Calculated properties

## amorphous InGaZnO4 slab bearing 6.9 OH per square nanometer of surface, band of the umbrella of CH3 bonded to Al (one mode per cell) at the reacting site after the step O-H* + O-AlMe2* → (O)2AlMe* + CH4 (earlier: AlMe3 monomer binds at O-H and loses Me as CH4), 1.2 nm² cell
r²SCAN+rVV10 results
remark: not checked against measurements; one small patch, and a learned potential made the glass; noisy force constants; the product may have lower forms
infrared intensity (per cell, field normal to the surface): 3.6 km/mol

## hydroxylated bixbyite In2O3(111) surface with a bridging OH density of 3.4 nm⁻², reaction O-H* + InMe2Cl → O-InMeCl* + CH4 (first ligand exchange), 1.78 nm² cell
HSE06-D3(BJ)//r²SCAN+rVV10 results
remark: r2SCAN+rVV10 missed its lab check on barriers; a higher saddle may lie on the way
activation barrier (from the adsorbed state): 1.46 eV
transition-state energy (relative to the separated reactants): -0.78 eV
reverse barrier (from the adsorbed products): 1.58 eV

## amorphous gallium zinc oxide with an atomic Ga:Zn ratio of 2:1, O atom (neighbours Ga at 1.90 Å (which has 4 O), Ga at 1.91 Å (4 O), Ga at 1.93 Å (4 O); 2.78 Å from the defect) at an O vacancy (charge 0; the missing O was bonded to 2 Ga and 1 Zn; nearest metals Ga at 1.7 Å, Zn at 1.7 Å, Ga at 2.4 Å, Ga at 3.2 Å and Ga at 3.5 Å), 1 eV broadening, energy scale calibrated to ZnO's measured peak
r²SCAN with a full core hole results
remark: not checked against measurements; a learned potential made the glass
peak cross-section of the O K-edge absorption (the only peak): 1.38 Mb

## monoclinic HfO2, magnesium substitutional on hafnium paired with a tantalum substitutional on hafnium, charge -2, spin 1/2, about C1 symmetry, nucleus: O with 1 Hf at 1.97 Å, 1 Ta at 1.99 Å and 1 Mg at 2.15 Å, 1.99 Å from the atom with the most spin
PBEsol on HSE06 geometries results
isotropic ¹⁷O hyperfine coupling a: 4.97 MHz
axial ¹⁷O hyperfine coupling b (A∥ = a + 2b): -2.91 MHz
quadrupole coupling eQVzz/h of ¹⁷O: -1.50 MHz
net spin on the atom (in its Voronoi cell): 0.039 electrons

## amorphous SiO2 with 1.4 free OH per nm², etch step (*O)3Si(OH) + HF(g) + H2O(g) → (*O)3SiF + H2O(g) + H2O(g) (HF replacing OH, with H2O as the proton's relay), at the Si that starts bonded to O at 1.62, O at 1.63, O at 1.65 and O at 1.66 Å, whose 1.62 Å bond breaks, 1.45 nm² cell
HSE06-D3(BJ)//r²SCAN+rVV10 results
remark: r2SCAN+rVV10 missed its lab check on barriers; one patch of a glass that a learned potential made; one site of one small amorphous model; the surface is metastable, as it has a lower form
activation barrier (from the adsorbed state): 0.76 eV
transition-state energy (relative to the separated reactants): -0.47 eV
reverse barrier (from the adsorbed products): 0.59 eV
overall barrier (largest rise from any state to a later one, desorption included): 0.87 eV

## SiH3N(CH3)2 adsorbed on Ru/Si-terminated CsCl-type RuSi(110) precovered with 6.2 CO per nm², 0.97 nm² cell
RPBE//rev-vdW-DF2 results
remark: the same calculation in rev-vdW-DF2 missed its lab check on clean surfaces; the surface itself rearranges; an adsorbed state may be short-lived; it may split as it lands
change in adsorption energy from the clean surface (positive if weaker): 1.25 eV

## SiHCl2* on Si-terminated tetragonal WSi2(112) with O* preadsorbed at 14.5 nm⁻², 1.24 nm² cell
RPBE//rev-vdW-DF2 results
remark: the same calculation in rev-vdW-DF2 missed its lab check on clean surfaces; the surface itself rearranges; the layer rearranges into a higher form than its reference, and a lower one may exist; an adsorbed state may be short-lived; the layer has a lower arrangement that the search missed; may include a further rebuilding of the surface
formation energy (against HCl(g), SiH4(g) and H2(g)): 0.22 eV
change in adsorption energy from the clean surface (positive if weaker): 2.17 eV

## Si–N bond cleavage in SiF3-NHCH3 (a cluster model of SiCN) by HF2⁻ in aqueous solution, 3 further explicit waters, etchant at 1 mol/L, associative path
B3LYP-D4/C-PCM results
remark: this method missed its lab check; ωB97M-V's Si-N barriers are far below those from measured etch rates
Gibbs energy rise at 25 °C (between the two points that set ωB97M-V's barrier): 68.1 kJ/mol